## Ni2Pd8Al (space group C2/m, no. 12)
r²SCAN results
volume: 14 Å³/atom

## BaFeAsF (space group P4/nmm)
r²SCAN results
volume: 21 Å³/atom

## Ti3P2 (space group Pnma)
r²SCAN results
volume: 15 Å³/atom

## Ba2In2Al (space group C2/m, no. 12)
r²SCAN results
volume: 35 Å³/atom

## BaPd4In6 (space group I-42m, no. 121)
r²SCAN results
volume: 23 Å³/atom

## Ca5Ir19Si12 (space group P-62m, no. 189)
r²SCAN results
volume: 16 Å³/atom

## LiWP2O7 (space group P21, no. 4)
r2SCAN+U results
volume: 13 Å³/atom

## Bi2SbTe3 (space group P-3m1, no. 164)
r2SCAN+rVV10 results
volume: 34 Å³/atom

## YPdGe3 (space group Cmmm, no. 65)
r²SCAN results
volume: 20 Å³/atom

## Zn(HF)2(AsF6)2 (space group P-1, no. 2)
r2SCAN+rVV10 results
volume: 12 Å³/atom

## IrZn2 (space group Pnma)
r²SCAN results
volume: 14 Å³/atom

## Y2Pt5Cu5 (space group Pmmm, no. 47)
r²SCAN results
volume: 16 Å³/atom

## K2NaAlO3 (space group Cmme, no. 67)
r²SCAN results
volume: 15 Å³/atom

## LaYIrGe2 (space group C2/m, no. 12)
r²SCAN results
volume: 23 Å³/atom

## Sc4Au5In (space group P4/mmm, no. 123)
r²SCAN results
volume: 20 Å³/atom

## BaSrGa2Si2 (space group P63/mmc)
r²SCAN results
volume: 25 Å³/atom